{"compound": "a Si vacancy near the interface of SiO2 on Si0.75Ge0.25(001) strained to Si", "system": "7.8 Å into the Si0.75Ge0.25 from interface 1, at a site bonded to 1 Ge + 3 Si", "method": "r2SCAN", "remark": "one site in one model; the same calculation in HSE06 missed its lab check", "transition level above valence band of Si0.75Ge0.25 (0/-1) [eV]": 0.25, "transition level above valence band of Si0.75Ge0.25 (-1/-2) [eV]": 0.53}